C diffusion along the Σ17 (410)[001] symmetric tilt grain boundary in fcc Ag by RPBE (remark: the same calculation in r2SCAN missed its lab check) → segregation energy from the Ag lattice interior, most stable bulk site as reference (negative = stable segregation) -0.47 eV